crystal; space group; system; theory; remark; result
ordered Hf0.5Zr0.5O2; Cmmm, #65; beryllium incorporated on the hafnium sublattice; r²SCAN; this charge state isn't settled; "Bader charge of the Be atom in charge state +2 1.76 e; Bader charge of the Be atom in charge state +1 1.77 e; Bader charge of the Be atom in charge state -2 1.77 e"
antimonselite (Sb2Se3); -; beryllium incorporated on the antimony sublattice, Wyckoff position 4c, coordinated by 6 Se at an average distance of 2.95 Å; r2SCAN+rVV10; -; "Bader charge of the Be atom in charge state +1 1.63 e; Bader charge of the Be atom in charge state -1 1.63 e"